Simulation summary

Within r2SCAN+rVV10, the etch step *Ni + *Br → NiBr(g) (the Ni is an adatom, and takes Br from the terrace) on Ni(111) + 1.2 Br nm⁻² (terrace) (A = 0.83 nm² per surface cell) is found to have an interatomic Ni-Br distance in the activated complex (bond made by the reaction) of 2.79 Å, a Ni–Br separation at the saddle point (shortest of 3 bonds broken in the reaction) of 2.52 Å, a Ni–Br separation at the saddle point (longest of 3 bonds broken in the reaction) of 2.56 Å and a lower bound on the imaginary frequency of the transition state of 71 1/cm.